DFT results

1. Ta2Nb2MoC5 (tantalum niobium molybdenum carbide) (R-3m): DFT-LDA E_form -0.56 eV/atom
2. ordered AlAs0.5Sb0.5 (R3m): DFT (PBE) E_form -0.29 eV/atom